Calculated properties

1. Sr₂Y₂Au₂Se₃S₃ in Pm: M08-SO computed band gap Eg 3.61 eV
2. PtNi₄Cu₄ (100) in I4/mmm, slab thickness = 7.6 Å: EAM (force field) γ_surf 2.04 J/m²
3. TaWS4 in Pmmn, V substituting for Ta, 1 in 4: PBEsol+DMFT max. long-lived d moment (PM state) 0.374 Bohr magnetons, max. instantaneous d moment 1.823 Bohr magnetons
4. Ca₂In₈Sn in Cmmm, Sr substitutional on Ca (SrCa), 1 out of 6: optPBE-vdW (remark: doubtful: it includes the strain energy of another functional's geometry) substitutional energy 0.03 eV
5. MnGaGe in I4/mmm: HSE06 density of states N(E) averaged over approximately EF ± 0.2 eV 0.286 states/eV per atom, spin polarization near EF -24.88 %, maximum local spin moment 3.800 Bohr magnetons; vs expt.: MnGaGe (Cu2Sb type, P4/nmm): ordered moment = 1.66 μB (for Mn, M(I) site)
6. CuGe₄ in P3₁21: r2SCAN average volume per atom 18.0 Å³ per atom
7. In2PbF4 in I4/mmm, sheet, 4 layers: HISS+SOC computed smallest valence-to-conduction band gap at the same k-point 2.407 eV
8. SrIr₂Si₂ (100) in P4/nmm, slab thickness = 6.2 Å: BLYP density of states N(E) averaged over approximately EF ± 0.2 eV 0.453 states/eV per atom
9. Ta₄Nb₅ (101̄0) in P3̄m1, slab thickness = 4.0 Å: r2SCAN+SOC (remark: doubtful: it includes the strain energy of another functional's geometry) γ_surf 2.64 J/m²
10. LaYAl₂ in Fm3̄m: HSE06 density of states N(E) averaged over approximately EF ± 0.4 eV 0.303 states/eV per atom
11. Ga3Al3P4As2 in Pm, neutral Al vacancy (site 3 of 3), 24-atom cell, from the pure elements: LDA (remark: doubtful: it includes the strain energy of another functional's geometry) energy of formation 4.56 eV
12. Ta3W3Mo2 in Amm2, Nb substituting for Ta (next to 2 Mo, 2 Ta and 4 W), 1 in 12: HSE06 density of states N(E) averaged over approximately EF ± 0.4 eV 0.509 states/eV per atom
13. Y₃Si₂ in P4/mbm, neutral Y-site vacancy (VY) (6-fold site), yttrium-rich, 30 atoms/cell: PBEsol energy of formation 3.15 eV
14. ordered Ta₀.₅Nb₀.₅P in Pc, Si substitutional on P (SiP) (next to 1 Nb and 5 Ta), 1 out of 16: PBEsol substitutional energy 1.65 eV
15. Na₂PtSe₂ (100) in Cmc2₁, slab thickness = 3.7 Å: HSE06 computed band gap Eg 1.85 eV
16. Ru2PtNiAl4 in P4/mmm, (110) surface, 10.6 Å film: PBEsol γ_surf 2.09 J/m²
17. HfCr₂Al₅ in C2/m, Ti substitutional on Hf (TiHf), 1 out of 4: r2SCAN a-axis lattice constant 5.643 Å, lattice parameter b 5.646 Å, cell length c 8.387 Å, average bond length at the dopant site (12 nearest neighbors) 2.851 Å, ΔV/V (per-atom volumes) 4.327 %
18. Be₂SnGeAs₄ in I4̄, Ga substitutional on Ge (GaGe), 1 out of 4: HSE06 (remark: doubtful: it includes the strain energy of another functional's geometry) substitutional energy 0.10 eV
19. Sr2Au3Zn4Sn in P-4m2, Ba substituting for Sr, 12.5% Ba: HSE06 density of states N(E) averaged over approximately EF ± 0.4 eV 0.384 states/eV per atom
20. CaOBr in C2/m, neutral H at an interstitial site (Hᵢ), 24 atoms per supercell: LDA (remark: doubtful) net μ_spin per cell 0.230 Bohr magnetons, maximum local spin moment 0.013 Bohr magnetons
21. Ca2NiZn7 in C222, Ag substituting for Zn (site 2 of 5), 1 in 21: r2SCAN (remark: doubtful) substitutional energy 0.25 eV
22. PdCu in R-3m: HISS density of states N(E) averaged over approximately EF ± 0.2 eV 0.289 states/eV per atom, average Fermi velocity 9.124 10⁵ m/s
23. TiZnIn₂ in P4/mmm, Cd substitutional on Zn (CdZn), 1 out of 8: r2SCAN substitutional energy 0.24 eV
24. RbCuMnTe2 in F222: LDA magnetic moment 1.00 Bohr magnetons per atom
25. MgPd₂Ga in P6₃/mmc, neutral Mg-site vacancy (VMg), 32-site supercell, all Δμ = 0 relative to the elemental phases: TM (remark: doubtful: it includes the strain energy of another functional's geometry) energy of formation 2.70 eV
26. SmTl₉Te₆ in I4/m, Sb substitutional on Te (SbTe) (10-fold site), with 16.7% antimony: r2SCAN density of states N(E) averaged over approximately EF ± 0.4 eV 0.540 states/eV per atom, spin polarization near EF 30.31 %, net μ_spin per cell 4.999 Bohr magnetons, maximum local spin moment 5.238 Bohr magnetons
27. Ga₄AlN₂P₃ (112̄0) in R3m, slab thickness = 5.4 Å: r2SCAN valence band maximum below the vacuum level 5.48 eV
28. RbAgHgTe2 in C2/m, (100) surface, 6.9 Å film: LDA electron affinity 3.51 eV
29. Pt₅Pd in P4/mmm: r2SCAN+SOC density of states N(E) averaged over approximately EF ± 0.4 eV 1.406 states/eV per atom
30. SrTl2O2 in R-3m: r2SCAN0 computed band gap Eg 3.36 eV
31. Sr₂InSn in Fm3̄m, neutral Sr-site vacancy (VSr), 32-site supercell, all Δμ = 0 relative to the elemental phases: PBEsol (remark: doubtful) energy of formation 1.58 eV
32. HgSnBi₂, (112̄0)-oriented film, approximately 9 Å thick, {110} in cubic notation, with cadmium replacing the outermost mercury: AM05 (remark: doubtful) density of states N(E) averaged over approximately EF ± 0.2 eV 0.582 states/eV per atom